| Formula | Symmetry | Case | Method | Remark | Result |
|---|---|---|---|---|---|
| Ru(0001), with a quarter layer of O in hcp hollows (2×2) | - | surface Ru atom (bonded to O and 9 Ru, and to Si of the adsorbate; 1.2 Å below the adsorbate-free surface's top heavy atom) beside intact adsorbed Si2Cl6, coverage 0.99 per nm² | r²SCAN on r²SCAN+rVV10 geometries | at best metastable, as a reacted form is lower | Bader effective charge of ruthenium in the ground state 0.01 e; QTAIM charge of Ru in the presence of the core hole, including the hole's charge -0.29 e |
| wurtzite aluminum nitride | - | nickel interstitial defect, charge +2, 2 unpaired electrons, no free-carrier scattering, 1e20 defects/cm³ | r²SCAN + T-matrix and Boltzmann transport | this method missed its lab check on dopants that give free carriers; the defect's scattering is probably a little low; leaves out scattering by the defect's spin or reorientation | lattice thermal conductivity perpendicular to the c axis at 300 K 158 W/mK; c-axis lattice thermal conductivity κL at 300 K 146 W/mK |
| InGaZnO₄ (IGZO) | P2/m | fluorine interstitial defect neighboring a fluorine-for-oxygen substitution, with its cations ordered, in its lowest form at each charge | HSEsol | the supercell may bias an open shell's anisotropy; not checked against measurements | lowest principal value of the defect elastic dipole, q = +2, Fermi energy at the valence-band maximum (expansion positive) 14.6 eV; P2 (principal elastic dipole components ordered P1 ≤ P2 ≤ P3, positive = expansive), q = +2, EF = E_VBM 17.0 eV; largest principal value of the elastic dipole tensor in charge state +2 with the Fermi level at the VBM (positive for lattice expansion) 18.6 eV |
| clean (0001) surface of ruthenium in comparison with amorphous SiO₂ bearing 4.1 OH per square nanometer | - | initial uptake of RuO4 after the inhibitor 1,2,4-triazole (100 Pa; a layer with a one-molecule gap in each cell wherever it stays), precursor at 10 Pa | transition-state theory on r²SCAN+rVV10 (no better than guessing on published processes) | this method missed its lab check on sticking probabilities; first steps on ideal surfaces, not a film's selectivity; one patch of a glass that a learned potential made; the limits are for a further step that takes 1 s or no time; the slab has a lower form; this approach missed its lab check on selectivity; uptake on Ru(0001) may be too high | lower bound on the base-10 logarithm of the uptake rate on Ru(0001) relative to SiO₂ at 150 °C 11.3; lower bound on the base-10 logarithm of the uptake rate on Ru(0001) relative to SiO₂ at 250 °C 10.0; lower bound on the base-10 logarithm of the uptake rate on Ru(0001) relative to SiO₂ at 350 °C 9.1; upper bound for the uptake rate on Ru(0001) relative to that on SiO₂, as log10, at 150 °C 23.4; upper bound for the uptake rate on Ru(0001) relative to that on SiO₂, as log10, at 250 °C 22.0; upper bound for the uptake rate on Ru(0001) relative to that on SiO₂, as log10, at 350 °C 21.1 |
| gas-phase dissociative electron attachment e⁻ + SiHMe2Cl → SiHMe2 + Cl⁻ | - | - | ωB97M-V//ωB97X-D3(BJ) | not checked against measurements | thermodynamic threshold energy at 0 K 1.44 eV |
| gaseous InH3(OMe2) | - | name: (dimethyl ether)trihydridoindium | PBE0-D3(BJ)//ωB97X-D3(BJ) | not checked against measurements; DFT may falsely share the charge between the ion's pieces | first adiabatic ionization energy (cation relaxes to a rearranged structure) 8.32 eV |
| porous OSG low-k dielectric (SiCOH) with Si:CH3 = 3:2 (represented by Si₂₇C₁₈O₄₅H₅₄) | - | reaction Si-O + HCl → Si-Cl + H-O of one molecule with one Si-O bond, at one 1.63 Å bond picked for a low transition state, with the attacked Si bonded to 3 O and 1 C, and the leaving O to 2 Si at an angle of 144° to the bond | transition-state theory on r²SCAN+rVV10 | not checked against measurements; the glass is a bond-switching model; may be several orders of magnitude too high; rough, as the saddle's unstable mode wasn't resolved; no tunnelling or back reaction | log10 of the reaction rate constant k in s⁻¹ at 25 °C, starting from the molecular precursor state beside the bond -9.8; reaction rate per bond at 25 °C in equilibrium with a gas reservoir at 1 bar (log10 of the value in s⁻¹) -11.7 |
| gas-phase reaction Mo(OEt)6 → Mo(OH)(OEt)5 + C2H4 | - | - | ωB97M-V//PBE0-D3(BJ) | not checked against measurements | heat of reaction at 298 K (ΔH, negative if exothermic) 75.1 kJ/mol; reaction Gibbs energy, ΔrG, at T = 298 K and p = 1 bar 21 kJ/mol; reaction Gibbs energy, ΔrG, at T = 500 K and p = 1 bar -16 kJ/mol; reaction Gibbs energy, ΔrG, at T = 700 K and p = 1 bar -54 kJ/mol |
| proton bound to O at the 180° domain wall on (100) in tetragonal BaTiO3 | - | with a and b clamped to SrTiO3, charge +1, defect at (0, 0.5, 0.5) of the non-polar parent's cell, one defect per 65 Å² of wall, wall moving held flat | PBEsol on r²SCAN+rVV10 geometries | not checked against measurements | ΔE‡ for motion of the undefected domain wall, same area of wall 0.307 eV |
| prereaction complex for gas-phase formation of RhI(PF₃)₂ and HCl from RhCl(PF₃)₂ and HI by protonolysis | - | singlet | ωB97X-D3(BJ) | - | Rh-Cl internuclear distance for the bond broken in going from reactants to products 2.33 Å; Rh-Cl Mayer bond order (bond broken by the reaction) 0.71; H-I internuclear distance for the bond broken in going from reactants to products 1.62 Å; H-I Mayer bond order (bond broken by the reaction) 0.94; rhodium–iodine distance for the bond that the reaction forms 2.65 Å; MBO of the Rh–I bond that forms in the reaction 0.53 |
| SiO₂ layer on the (001) surface of silicon | - | Si atom (bonded to 4 O at 1.59 to 1.63 Å; 1.6 Å into the amorphous SiO2 from the interface) in a stack | r²SCAN ΔSCF on HSE06 geometries | atoms' shifts narrowly missed their lab check; one small model of the interface; the frozen core made Si's shifts 12% too large in test molecules; includes this model's interface dipole | EB − ⟨EB⟩ for Si 2p (average taken inside the Si layer) 3.80 eV |
| La/Ta co-substituted Pca2₁ Hf₀.₅Zr₀.₅O₂ (La on 6.25% of cation sites, Ta on 6.25% of cation sites) | - | stress-free, one quasi-random Hf14Zr14La2Ta2O64 cell, lowest unconstrained path found for polarization reversal in 32 formula units | LDA | not checked against measurements | ferroelectric switching barrier 30.6 meV per formula unit |
| the aqueous conversion of [Ga(C2H3O2)(OH)(H2O)4]⁺ (octahedral, singlet, ligand bound by 1 carboxyl O) to [Ga(C2H3O2)(OH)(H2O)3]⁺ (octahedral, singlet, ligand bound by 2 carboxyl O) | - | balanced by liquid water; ligand, in any protonation state: acetate | r²SCAN-D4/SMD//B3LYP-D4 with no outer waters | not checked against measurements | ΔG° at 25 °C 4.5 kJ/mol |
| the gas-phase reaction Pt(CH2CHCH2)2 → Pt(CH2CHCH2) + CH2CHCH2 | - | - | rev-vdW-DF2//PBE0-D3(BJ) | not checked against measurements | ΔH_rxn at 298 K 374.4 kJ/mol |
| WSi₂ (tungsten disilicide) | I4/mmm | substitutional N (N_W) in the off-centre configuration | RPBE + defect scattering theory | not checked against measurements; only the initial slope, as a whole at.% may add far less | direction-averaged residual resistivity per atomic percent in the dilute limit 97.7 μΩ cm per at.% |
| gaseous NFBr2 | - | name: dibromofluoroamine | ωB97X-D3(BJ) | - | E_ZPE 0.190 eV |
| gaseous IrBr(CO) | - | name: bromo(carbonyl)iridium | ωB97M-V//ωB97X-D3(BJ) | - | Ir 5d component of the MO hosting the attached electron after geometry relaxation of the anion 49 %; Ir 6s component of the MO hosting the attached electron after geometry relaxation of the anion 47 %; root-mean-square (RMS) radius of the orbital occupied by the extra electron in the geometry-optimized anion 1.6 Å |
| calcium-doped Hf₀.₅Zr₀.₅O₂ in the polar Pca2_1 phase, Ca on 3.12% of cation sites with compensating V_O on 1.56% of O sites | - | (001) film at -1% biaxial strain, one quasi-random Zr16Hf15CaO63 cell, uniform polarization reversal through the tetragonal structure | r2SCAN | not checked against measurements | ferroelectric switching barrier 50.4 meV per formula unit; end-point energy difference of the switching path (final minus initial) at fixed dopant arrangement 18.6 meV per formula unit; spontaneous polarization Ps (half the switched charge along c) 50.3 μC/cm² |
| the reaction Ti(N(CH3)2)* + H* → Ti* + HN(CH3)2* on N/Ti-terminated TiN(100) | - | - | harmonic transition-state theory on r²SCAN+rVV10//rev-vdW-DF2 | the same calculation in rev-vdW-DF2 missed its lab check on barriers; the saddle is only one stage's, and another may be higher; DFT didn't follow the whole path | 200 °C forward rate constant per site at unit coverages, log10(k/s⁻¹) -4.5; 300 °C forward rate constant per site at unit coverages, log10(k/s⁻¹) -1.3; 400 °C forward rate constant per site at unit coverages, log10(k/s⁻¹) 1.0; log10 kb (s⁻¹ per site, unit coverages) at 300 °C 9.4 |
| SiH(NMe2)3 adsorbed on bare RuAl(110) | - | coverage 1.00 per nm², reacted: split into SiC6H18N3 (on Ru) and H (on Ru), 1 Si-H bond opened | rev-vdW-DF2 | the same calculation in r2SCAN+rVV10 missed its lab check; other products may be lower | reactive chemisorption energy, gas-phase reference (negative = exothermic) -2.86 eV |
| dissociation of aqueous [MoOF₄(HF)] into H⁺ and [MoOF₅]⁻ | - | - | PBE0-D3(BJ)/SMD//B3LYP-D4 with no outer waters and a literature proton hydration energy | the same calculation in ωB97M-V/SMD missed its lab check; the method's mean absolute error on like measurements is 4.1 log units | pK_a at 25 °C -10.8 |
| amorphous SiO₂ with 4.1 OH/nm² | - | reaction O-H* + Hf(NEtMe)4 → O-Hf(NEtMe)3* + HNEtMe (Hf(NEtMe)4 = tetrakis(ethylmethylamido)hafnium) at a full inhibitor layer of trimethoxy(propyl)silane (bound by Si(nPr)(OMe)3 + H* → SiC5H13O2* + CH4O; 2.8 per nm²), less one molecule per cell,, 1.45 nm² cell | r²SCAN+rVV10 | not checked against measurements; one patch of a glass that a learned potential made; the slab has a lower form | final-state energy with products adsorbed, relative to reactants at infinite separation -1.54 eV; ΔE, separated reactants → separated products -0.74 eV |
| rutile-type TiO₂ with 1 Si substituted for Ti per 8 formula units | - | stress-free, space group C2/m | LDA | not checked against measurements | calculated band gap 1.81 eV |
| AlCl₂F(ads) on CoAl(110) with Al/Co termination | - | - | RPBE//rev-vdW-DF2 | the same calculation in rev-vdW-DF2 missed its lab check on binding energies; some starts fell apart, so it may be short-lived | harmonic Gibbs free energy of adsorption at 10 Pa and 200 °C 0.19 eV; harmonic Gibbs free energy of adsorption at 10 Pa and 300 °C 0.45 eV; harmonic Gibbs free energy of adsorption at 10 Pa and 400 °C 0.71 eV |
| amorphous indium gallium zinc oxide with an atomic ratio of In:Ga:Zn = 1:3:6 | - | O atom (bonded to 1 In, 1 Ga and 1 Zn at 1.83 to 2.09 Å) (the higher in coupling of 2 such), defect-free, quenched sample 4 | r²SCAN with semicore states | such values missed their lab check; a learned potential made the glass | C_Q (e²qQ/h) of ¹⁷O 5.37 MHz |
| β-silicon nitride | - | carbon-for-silicon substitution neighboring a carbon-for-nitrogen substitution, charge +3, on the N site with 3 Si at 1.73 to 1.74 Å | r2SCAN | such values missed their lab check | N 1s EB(defective) − EB(pristine) in the initial-state picture for an atom 1.9 Å from the defect centre 4.06 eV; N 1s EB(defective) − EB(pristine) in the initial-state picture for an atom 2.0 Å from the defect centre 3.25 eV; N 1s EB(defective) − EB(pristine) in the initial-state picture for an atom 2.1 Å from the defect centre 3.22 eV; Si 2p EB(defective) − EB(pristine) in the initial-state picture for an atom 2.3 Å from the defect centre 1.97 eV; N 1s EB(defective) − EB(pristine) in the initial-state picture for an atom 2.9 Å from the defect centre 1.60 eV; N 1s BE shift vs. the defect-free crystal in the initial-state approximation (single atom 3.1 Å from the defect centre, 3rd highest in value of 3 environments at this distance) 1.24 eV |
| gaseous V(SH) | - | name: (sulfanyl)vanadium | binary-encounter-Bethe (BEB) theory on Hartree-Fock orbitals with an ωB97M-V threshold | not checked against measurements; Hartree-Fock's electronic state may differ from DFT's | maximum total ionisation cross section by electron impact 8.45 Å²; electron ionization (EI) cross-section peak energy 56 eV |
| gas-phase reaction GaMe(NMe2)2 → Ga(NMe2)2 + Me | - | - | a collision-limit estimate on ωB97M(2)//PBE0-D3(BJ) | not checked against measurements | log₁₀ of the upper-bound high-pressure-limit rate coefficient in s⁻¹ at 200 °C -18.1; log₁₀ of the upper-bound high-pressure-limit rate coefficient in s⁻¹ at 300 °C -11.8; log₁₀ of the upper-bound high-pressure-limit rate coefficient in s⁻¹ at 400 °C -7.3 |
| wurtzite Al0.67Sc0.33N with Ti on 2.08% of the cation sites and C on 2.08% of the anion sites | - | stress-free, one quasi-random Al31Sc16TiCN47 cell, uniform polarization reversal through the layered hexagonal structure | PBEsol | not checked against measurements | ferroelectric switching barrier 46.8 meV per formula unit; end-point energy difference of the switching path (final minus initial) at fixed dopant arrangement 1.9 meV per formula unit; spontaneous polarization Ps (half the switched charge along c) 105.6 μC/cm² |
| NiCl₂(10-14) slab | - | reaction Ni(acac)* + Cl* + Hacac(g) → Ni(acac)2* + HCl(g) at a top Ni atom (originally bonded to 5 Cl), 1.44 nm² cell | RPBE//r²SCAN+rVV10 | not checked against measurements; its electronic state is in doubt | reaction energy of the ligand uptake step 1.37 eV |
| layered h-AlN (constrained flat) doped with 8.33 cat.% Zn and with O on 8.33% of the anion sites | - | stress-free, one quasi-random Al44Zn4N44O4 cell | LDA | not checked against measurements | total energy difference with respect to the wurtzite phase 191.8 meV per formula unit |
| sinoite (disilicon dinitride oxide) | - | bismuth-for-silicon substitution, in the growth that favours it most, with chemical potentials relative to the elements of 0 eV for Bi and -1.69 eV for Si | r²SCAN with HSE06 band edges | not converged with the cell's size; an unsure finite-size correction; not checked against measurements | defect formation energy at the valence band maximum (q = -3) 20.62 eV; defect formation energy at the valence band maximum (q = -4) 26.32 eV; defect formation energy at the valence band maximum (q = -5) 33.33 eV |